DFT results

[vdW-DF-C09] BaTiO3 [C2221]: calculated widest band gap in the vicinity of the Fermi level = 2.067 eV, calculated electronic gap between occupied and empty levels = 2.067 eV [measured: BaTiO3 (tetragonal, P4mm): band gap 3.2 eV (approximate)]
[PBEsol] In₅GaAs₂Sb₄ [No. 6], Sn on the Sb site (site 4 of 4), sublattice concentration 1/8: ΔE_sub = 0.03 eV
[rev-vdW-DF2] Sn5S2Se8 [C2/m], sheet, 1 layer: directionally averaged hole effective mass (harmonic mean) = 0.386 mₑ
[HSE06] Pt₄Cd₃Al [No. 69]: atomic volume = 16.4 Å3/atom
[HSE06] PtAgF6 [R-3], S substituting for F, 1 in 24: average DOS within approximately ±0.4 eV of the Fermi level = 0.399 states/eV per atom
[PBEsol+D3(BJ)] α′-Ga₂S₃ [No. 9], Pb on the Ga site (site 2 of 2), sublattice concentration 1/12: total magnetic moment per cell = 0.999 μB, maximum atom-resolved spin moment = 0.198 μB
[HSE06] Mn4GaC2As [P-6m2], (11-20) surface, 4.4 Å film (remark: doubtful: it includes the strain energy of another functional's geometry): surface energy γ = 1.32 J m⁻²
[HSE06] CsScMnBr₆(11-20) surface [No. 149], 6.8-Å-thick slab: calculated bandgap energy = 4.38 eV
[M08-SO] AgGaSe2 [P-4m2]: calculated widest band gap in the vicinity of the Fermi level = 2.624 eV, calculated electronic gap between occupied and empty levels = 2.624 eV [measured: AgGaSe2 (chalcopyrite, I-42d): band gap 1.83 eV (300 K)]
[PET-OMAD-S (machine-learned potential)] La3NTeSe [P21/m], (010) surface, 4.2 Å film: surface energy γ = 0.68 J m⁻²
[PBEsol] SrCaAg₆ [No. 25]: average DOS within approximately ±0.4 eV of the Fermi level = 0.385 states/eV per atom
[r2SCAN] Ca₄IrCu(001) surface [No. 15], 10.6-Å-thick slab: surface energy γ = 0.77 J m⁻²